a freestanding GeO$_2$ thin film with (110) surfaces and 4 cation layers derived from the orthorhombic α-PbO$_2$-type structure (Pbcn) (top and bottom surfaces each with 3 H$_2$O added per 33 Å², Miller indices of the 4.3 × 5.3 × 4.8 Å cell) was studied in r²SCAN+rVV10 (remark: not checked against measurements), where its relative change in interlayer spacing from the bulk value for cation layers 1 and 2 (layer 1 at the surface, mean of the two faces) equals 0.1 % and its relative change in interlayer spacing from the bulk value for cation layers 2 and 3 (layer 1 at the surface, mean of the two faces) equals -0.1 %. Within r²SCAN+rVV10, an unsupported (112) nanosheet comprising 8 cationic layers of t-HfO$_2$ (P42/nmc) (top and bottom surfaces each with 3 HCl added per 36 Å², Miller indices of the 3.6 × 3.6 × 5.2 Å cell) (remark: not checked against measurements; it may have no barrier to the lower form; sensitive to the arrangement of H; only metastable) is found to have a relaxation of the metal-layer spacing d_1,2 compared with the bulk crystal (first layer on the side with the higher vacuum energy level) of -2.0 %, a relaxation of the metal-layer spacing d_2,3 compared with the bulk crystal (first layer on the side with the higher vacuum energy level) of -0.6 %, a relaxation of the metal-layer spacing d_3,4 compared with the bulk crystal (first layer on the side with the higher vacuum energy level) of 1.0 %, a relaxation of the metal-layer spacing d_4,5 compared with the bulk crystal (first layer on the side with the higher vacuum energy level) of -0.8 %, a relaxation of the metal-layer spacing d_5,6 compared with the bulk crystal (first layer on the side with the higher vacuum energy level) of 0.7 % and a relaxation of the metal-layer spacing d_6,7 compared with the bulk crystal (first layer on the side with the higher vacuum energy level) of 2.0 %.